gas-phase dissociation PhCHO⁻ → Ph⁻ + HCO, parent molecule: benzaldehyde by ωB97M-V//ωB97X-D3(BJ) (remark: not checked against measurements) → energy of dissociation at 0 K 3.46 eV
gas-phase dissociation GeMe2I2⁺ (rearranged) → GeMeI2 + CH3⁺ by ωB97M-V//ωB97X-D3(BJ) (remark: not checked against measurements) → energy of dissociation at 0 K 4.21 eV
the gas-phase dissociation FeF2(CO)⁻ → FeF(CO) + F⁻ by ωB97M-V//ωB97X-D3(BJ) (remark: not checked against measurements; spin-contaminated) → energy of dissociation at 0 K 3.16 eV
the gas-phase dissociation CrO2Me2⁻ → Cr(O)Me2 + O⁻ by ωB97M-V//ωB97X-D3(BJ) (remark: not checked against measurements; unsure, as CCSD(T) disagrees; the double hybrid and the other functionals disagree) → energy of dissociation at 0 K 5.92 eV
gas-phase dissociation SiMeCl3⁺ → SiCl3 + CH3⁺ by ωB97M-V//ωB97X-D3(BJ) (remark: not checked against measurements) → energy of dissociation at 0 K 3.07 eV
formation of separated Ru(CO)₃⁻ and H₂O from the weakly bound fragment complex Ru(CO)₃(OH₂)⁻ in the gas phase by ωB97M-V//ωB97X-D3(BJ) (remark: not checked against measurements) → energy of dissociation at 0 K 0.38 eV
gas-phase elimination of atomic bromine from SbBr₂(NH₂)⁺ yielding SbBr(NH₂)⁺ by ωB97M-V//ωB97X-D3(BJ) (remark: not checked against measurements) → energy of dissociation at 0 K 0.84 eV
reaction Rh(OAc)₂⁺(g) → Rh(OAc)⁺(g) + OAc(g) by ωB97M-V//ωB97X-D3(BJ) (remark: not checked against measurements; a ground state's spin is unsure) → energy of dissociation at 0 K 3.28 eV
the gas-phase dissociation MoCl2(NH2)⁺ → MoCl(NH2) + Cl⁺ by ωB97M-V//ωB97X-D3(BJ) (remark: not checked against measurements) → energy of dissociation at 0 K 8.86 eV
the gas-phase dissociation InMe2(NH2)⁻ → InMe2⁻ + NH2 by ωB97M-V//ωB97X-D3(BJ) (remark: not checked against measurements) → energy of dissociation at 0 K 2.24 eV
gas-phase dissociation Si(NEtMe)(OMe)2⁺ → Si(NEtMe)(OMe)⁺ + OCH3 by ωB97M-V//ωB97X-D3(BJ) (remark: not checked against measurements) → energy of dissociation at 0 K 5.10 eV
the gas-phase dissociation C5F10O⁺ → CF3CFC(O)CF3⁺ (rearranged) + CF3, parent molecule: perfluoro(3-methyl-2-butanone) by ωB97M-V//ωB97X-D3(BJ) (remark: not checked against measurements) → energy of dissociation at 0 K 2.33 eV
breakup of the free negative ion RuOBr₄⁻ into RuBr₄⁻ and O fragments by ωB97M-V//ωB97X-D3(BJ) (remark: not checked against measurements; unsure, as CCSD(T) disagrees; a ground state's spin is unsure) → energy of dissociation at 0 K 3.48 eV
gas-phase dissociation Bi(OtBu)⁻ → Bi + OtBu⁻ by ωB97M-V//ωB97X-D3(BJ) (remark: not checked against measurements) → energy of dissociation at 0 K 1.85 eV
breakup of the free negative ion CHClBr⁻ into CHCl⁻ and Br fragments by ωB97M-V//ωB97X-D3(BJ) (remark: not checked against measurements) → energy of dissociation at 0 K 3.22 eV
the gas-phase dissociation HfCl(OH)3⁺ → HfCl(OH)2 + OH⁺ by ωB97M-V//ωB97X-D3(BJ) (remark: not checked against measurements) → energy of dissociation at 0 K 8.07 eV